- CuTa3S6 (P63/mcm): r2SCAN+rVV10 density 7.57 g/cm³, cohesive energy 5.89 eV/atom, states at Fermi level 0.51 per eV per atom
- Li5V2Mo3O10 (P1): r2SCAN+U+rVV10 density 5.09 g/cm³, energy above competing phases 25 meV/atom
- FeSc2S4 (Fd-3m): DFT-r2SCAN density 3.15 g/cm³, energy above competing phases 31 meV/atom, cohesive energy 5.20 eV/atom
- Cs2NaBi3 (P63/mmc): r2SCAN+rVV10 density 6.49 g/cm³, cohesive energy 2.20 eV/atom
- Heusler Pd2ZrIn: DFT-r2SCAN density 9.76 g/cm³, energy above competing phases -37 meV/atom, cohesive energy 4.82 eV/atom, states at Fermi level 0.65 per eV per atom
- NaLaS2 (P63/mmc): r2SCAN+rVV10 density 3.64 g/cm³, energy above competing phases 35 meV/atom, cohesive energy 4.98 eV/atom
- HgTiO3 (R-3c): DFT-r2SCAN density 8.62 g/cm³, energy above competing phases 73 meV/atom, cohesive energy 4.82 eV/atom
- CrO (I4/mmm): DFT-r2SCAN density 5.53 g/cm³, energy above competing phases 376 meV/atom, cohesive energy 4.82 eV/atom, states at Fermi level 0.41 per eV per atom